Within r2SCAN meta-GGA, a (001)-oriented Fe$_{2}$AlGe surface (P4/mmm, tetragonal) (top layer AlGe, then 2 Fe) is found to have a work function φ of 4.1 eV.